DFT results

carbon-doped oxide (SiCOH) with one CH3 for every three Si (amorphous Si30C10O55H30 model), reaction Si-O + H2S → Si-SH + H-O of one molecule with one Si-O bond, transition structure for scission of a representative 1.62 Å bond in a 136° Si–O–Si bridge, target Si bound to 4 O, departing O to 2 Si
functional: r²SCAN+rVV10
remark: the glass is a bond-switching model; the highest of 2 saddles
distance from the attacked Si to the leaving O: 2.25 Å
distance from the attacked Si to the molecule's S: 2.22 Å
distance from the molecule's S to the transferred H: 2.06 Å
distance from the leaving O to the transferred H: 0.99 Å

amorphous SiO_x (x = 1.5) in a supercell of composition Si44O66, reaction Si-O + NH3 → Si-NH2 + H-O of one molecule with one Si-O bond, encounter complex before reaction at one typical 1.61 Å bond, first shell of attacked Si: 4 O, of departing O: 2 Si, angle at O 165°
functional: r²SCAN+rVV10
remark: the glass is a bond-switching model; other bonds change too
distance from the attacked Si to the leaving O: 1.62 Å
distance from the attacked Si to the molecule's N: 3.41 Å
distance from the molecule's N to the transferred H: 1.02 Å
distance from the leaving O to the transferred H: 2.72 Å